First-principles data

C10H7Br2NO3S [P-1] was studied in r²SCAN+rVV10, where its hole mass (along a) equals 1.9 m_e.
Within DFT-HSE06, Bi4In2CaSr2 [C2/m] is found to have a theoretical band gap of 0.00 eV.
Within DFT-r2SCAN, Pt3Ir3Zr10 [P-62m] is found to have a resistivity times mean free path along worst axis of 26.4 ×10⁻¹⁶ Ω m².
Within DFT-r2SCAN, AgRu5Sc6 [Immm] is found to have an elastic constant (C44) of 47.3 GPa, an elastic constant (C55) of 79.5 GPa and an elastic constant (C66) of 46.7 GPa.
Pd2NiMg [P4/mmm] was studied in DFT-r2SCAN, where its quadrupole coupling size (Ni) equals 26.7 MHz, its highest NQR line (Ni) equals 13.4 MHz, its field gradient Vzz (Pd) equals -4.05 ×10²¹ V/m², its field gradient's asymmetry (Pd) equals 0.44, its quadrupole coupling size (Pd) equals 64.6 MHz and its highest NQR line (Pd) equals 18.7 MHz.
RuCaN3 [P2/m] was studied in DFT-r2SCAN, where its permittivity at 633 nm (ε1) equals -3.4 and its permittivity at 633 nm (ε2) equals 19.
Within r²SCAN+rVV10, CuAl5Te8 [F-43m] is found to have an energy of formation of -0.43 eV per atom.
Within DFT-HSE06, AlCeCO [R-3m] is found to have a theoretical band gap of 0.50 eV.
BaKSbO4 [I4mm] was studied in DFT-r2SCAN, where its electrons per atom (filled shells, Sb 5p) equals 1.1, its band centre from the valence band top (filled shells, Sb 5p) equals -4.38 eV, its electrons per atom (filled shells, O 2p) equals 5.2 and its band centre from the valence band top (filled shells, O 2p) equals -1.69 eV.
Within DFT-r2SCAN, AcBiO4 [P21/c] is found to have an energy of formation of -2.17 eV per atom.
C12H8Cl2N4Ni [P2_1/c] was studied in r²SCAN+rVV10, where its bulk modulus equals 13 GPa.
ZrZnSr2S5 [Cmc2_1] was studied in DFT-r2SCAN, where its mean Bader charge (Sr) equals 1.55 e, its mean Bader charge (Zn) equals 0.91 e, its mean Bader charge (Zr) equals 2.22 e and its mean Bader charge (S) equals -1.25 e.
Within DFT-r2SCAN, Sc6As2P3S [C2/m] is found to have a resistivity times mean free path along worst axis of 38.2 ×10⁻¹⁶ Ω m².
IrNiCr2 [P4/mmm] was studied in DFT-r2SCAN, where its interband ε2 (3 eV) equals 28 and its interband ε2 (5 eV) equals 7.2.
RhRu5Ta4 [C2/m] was studied in DFT-r2SCAN, where its absorption of a small sphere in water (400 to 700 nm) equals 6.5 μm²/μm³ and its absorption of a small sphere in water (700 to 1350 nm) equals 3.0 μm²/μm³.
VLa3N5 [I4/mcm] was studied in DFT-r2SCAN, where its net moment equals 0.11 μB per atom.
Within r²SCAN+U shifted to the HSE06 gap, VAlO3 [P-1] is found to have an onset of direct absorption at 1 per μm of 3.01 eV, a theoretical onset above band gap of 0.11 eV, an onset of direct absorption at 10 per μm of 3.21 eV, a direct absorption at 589 nm of 0.00 per μm and an efficiency of an ideal solar cell 0.5 μm thick by direct absorption of 4.2 %.
Within r²SCAN with spin–orbit coupling, Re2Sb4O13 [P-1] is found to have a valence spin splitting of 0.00 meV, a valence spin splitting coefficient α of 0.00 eV Å, a conduction spin splitting of 0.00 meV and a conduction spin splitting coefficient α of 0.00 eV Å.
Within DFT-r2SCAN, ZnAuY2 [P4/mmm] is found to have a shear modulus of 40.0 GPa, a Young's modulus of 102 GPa, a Poisson ratio of 0.28, a density of 8.02 g/cm³, a hydrostatic bulk modulus of 78.0 GPa and a universal anisotropy index of 0.12.
InPbKF6 [Imma] was studied in DFT-r2SCAN, where its theoretical band gap equals 4.16 eV.
LaPd2SnP [P4/nmm] was studied in DFT-r2SCAN, where its electrons per atom (filled shells, Sn 5s) equals 1.4, its band centre from the Fermi level (filled shells, Sn 5s) equals -7.74 eV, its electrons per atom (filled shells, Sn 5p) equals 2.7, its band centre from the Fermi level (filled shells, Sn 5p) equals -3.45 eV, its electrons per atom (filled shells, P 3p) equals 3.7 and its band centre from the Fermi level (filled shells, P 3p) equals -3.73 eV.
Within DFT-HSE06, Au4PtMg2 [I4/mmm] is found to have a theoretical band gap of 0.00 eV.
RhFeI6 [P-31m] was studied in r²SCAN+U+rVV10, where its electron mass (in the ab plane) equals 3.6 m_e and its electron mass (along c) equals 2.6 m_e.
Cu3La2Ca [P4/mmm] was studied in DFT-r2SCAN (remark: metallic, and in good metals electrons carry most of the heat), where its bulk over shear modulus equals 2.25, its longitudinal sound speed equals 3.59 km/s, its transverse sound speed equals 1.90 km/s, its mean sound speed equals 2.12 km/s, its Debye temperature equals 220 K and its minimum lattice thermal conductivity equals 0.50 W/(m K).